Calculated properties

MgHfPd2 in Fm-3m by LAK => density of states within about 0.2 eV of the Fermi level 0.536 states/eV per atom, mean Fermi velocity 6.489 10⁵ m/s